Compound; Case; Method; Remark; E_th (thermochemical, 0 K) [eV]
gas-phase dissociative ionization e⁻ + ZnH(OMe) → ZnH + OCH3⁺ (rearranged) + 2 e⁻; -; B2GP-PLYP-D3(BJ)//ωB97X-D3(BJ); not checked against measurements; 10.90
the gas-phase ion-pair formation e⁻ + ZrCl2(NMe2) → ZrCl2⁺ + NMe2⁻ + e⁻; -; PBE0-D3(BJ)//ωB97X-D3(BJ); not checked against measurements; 10.84
gas-phase dissociative electron attachment e⁻ + InMe2(vinyl) → InMe(vinyl) + CH3⁻; -; r2SCAN-D4//ωB97X-D3(BJ); not checked against measurements; 2.56
gas-phase dissociative ionization e⁻ + InCl2(NMe2) → InCl2⁺ + NMe2 + 2 e⁻; -; PBE0-D3(BJ)//ωB97X-D3(BJ); not checked against measurements; 10.34
the gas-phase dissociative ionization e⁻ + CH2BrI → CHBrI + H⁺ + 2 e⁻; -; CCSD(T)//ωB97X-D3(BJ); -; 17.70
gas-phase dissociative ionization e⁻ + GeHMe2Cl → GeHMe2 + Cl⁺ + 2 e⁻; -; ωB97M-V//ωB97X-D3(BJ); not checked against measurements; 17.37
the gas-phase dissociative electron attachment e⁻ + Mo(iPrCp)2 → Mo(iPrCp)⁻ + iPrCp; -; B2GP-PLYP-D3(BJ)//ωB97X-D3(BJ); not checked against measurements; 4.89
gas-phase dissociative ionization e⁻ + CH2NHMe → CH2=NH⁺ + CH3 + 2 e⁻; parent molecule: methylaminomethyl radical; PBE0-D3(BJ)//ωB97X-D3(BJ); not checked against measurements; 10.75
the gas-phase dissociative electron attachment e⁻ + TaO2Cl → TaOCl + O⁻; -; B2GP-PLYP-D3(BJ)//ωB97X-D3(BJ); "not checked against measurements; a ground state's spin is unsure; lacks the spin-orbit correction"; 5.74
ionizing electron collision that splits a free FeS molecule to give S + Fe⁺ + 2e; -; CCSD(T)//ωB97X-D3(BJ); "not checked against measurements; a large triples correction; a ground state's spin is unsure"; 10.93
gas-phase dissociative ionization e⁻ + CoCl2(SMe2) → CoCl2⁺ + Me2S + 2 e⁻; -; PBE0-D3(BJ)//ωB97X-D3(BJ); not checked against measurements; 11.45
dissociative (e,2e) reaction of gas-phase TiF3Cl leading to neutral TiF2Cl and the F⁺ ion; -; B2GP-PLYP-D3(BJ)//ωB97X-D3(BJ); not checked against measurements; 22.98
dissociative (e,2e) reaction of gas-phase CF3CHO leading to neutral CF2CHO and the F⁺ ion; parent molecule: trifluoroacetaldehyde; PBE0-D3(BJ)//ωB97X-D3(BJ); -; 22.02
gas-phase ion-pair formation e⁻ + ZrCpBr2 → ZrBr2⁺ + Cp⁻ + e⁻; -; ωB97M-V//ωB97X-D3(BJ); not checked against measurements; 10.18
gas-phase dissociative ionization e⁻ + MoCl3(OiPr) → MoCl3 + OiPr⁺ (rearranged) + 2 e⁻; -; B2GP-PLYP-D3(BJ)//ωB97X-D3(BJ); not checked against measurements; 9.22
gas-phase dissociative electron attachment e⁻ + InMePh → InPh⁻ + CH3; -; PBE0-D3(BJ)//ωB97X-D3(BJ); not checked against measurements; 0.59
gas-phase dissociative ionization e⁻ + Ir(acac)(cod) → Ir(cod) + acac⁺ (rearranged) + 2 e⁻; acac: acetylacetonato, cod: 1,5-cyclooctadiene; ωB97M-V//ωB97X-D3(BJ); not checked against measurements; 13.43
gas-phase dissociative electron attachment e⁻ + GaMe(OMe)2 → Ga(OMe)2⁻ + CH3; -; PBE0-D3(BJ)//ωB97X-D3(BJ); not checked against measurements; 1.02
dissociative (e,2e) reaction of gas-phase MoCl3(NH2) leading to neutral MoCl2(NH2) and the Cl⁺ ion; -; PBE0-D3(BJ)//ωB97X-D3(BJ); not checked against measurements; 16.35
gas-phase dissociative electron attachment e⁻ + AlCl(NMe3) → Al(NMe3) + Cl⁻; -; PBE0-D3(BJ)//ωB97X-D3(BJ); not checked against measurements; 1.53
the gas-phase dissociative electron attachment e⁻ + SeOBr2 → SeOBr + Br⁻; -; PBE0-D3(BJ)//ωB97X-D3(BJ); not checked against measurements; -1.54
gas-phase ion-pair formation e⁻ + HfCl3(OMe) → HfCl2(OMe)⁺ + Cl⁻ + e⁻; -; CCSD(T)//ωB97X-D3(BJ); not checked against measurements; 8.88
Pt–O bond cleavage on electron attachment to gas-phase PtO giving O⁻ and neutral Pt; -; B2GP-PLYP-D3(BJ)//ωB97X-D3(BJ); "not checked against measurements; includes a large, rough spin-orbit shift; a ground state's spin is unsure"; 2.70
dissociative electron attachment to gas-phase GeOI2 yielding O⁻ and GeI2; -; CCSD(T)//ωB97X-D3(BJ); not checked against measurements; 2.28
the gas-phase dissociative ionization e⁻ + SiI4 → SiI3⁺ + I + 2 e⁻; -; r2SCAN-D4//ωB97X-D3(BJ); not checked against measurements; 9.96
gas-phase ion-pair formation e⁻ + SnCl2(OtBu) → SnCl(OtBu)⁺ + Cl⁻ + e⁻; -; PBE0-D3(BJ)//ωB97X-D3(BJ); not checked against measurements; 7.19
dissociative electron attachment to gas-phase TaF4Cl yielding TaF3Cl⁻ + F; -; B2GP-PLYP-D3(BJ)//ωB97X-D3(BJ); not checked against measurements; 3.96
gas-phase ion-pair formation e⁻ + ZnCl(NEt2) → Zn(NEt2)⁺ + Cl⁻ + e⁻; -; B2GP-PLYP-D3(BJ)//ωB97X-D3(BJ); not checked against measurements; 8.19
gas-phase reaction e + GeF(NH2)3 → NH2⁺ + GeF(NH2)2 + 2e; -; PBE0-D3(BJ)//ωB97X-D3(BJ); not checked against measurements; 14.75
gas-phase dissociative electron attachment e⁻ + MgCp(NHMe) → Mg(NHMe)⁻ + Cp; -; B2GP-PLYP-D3(BJ)//ωB97X-D3(BJ); not checked against measurements; 2.59
gas-phase dissociative electron attachment e⁻ + AlCl2(NMe3) → AlCl2⁻ + NMe3; -; B2GP-PLYP-D3(BJ)//ωB97X-D3(BJ); not checked against measurements; -0.81
gas-phase dissociative ionization e⁻ + AlMe(OEt) → Al(OEt)⁺ + CH3 + 2 e⁻; -; CCSD(T)//ωB97X-D3(BJ); not checked against measurements; 9.99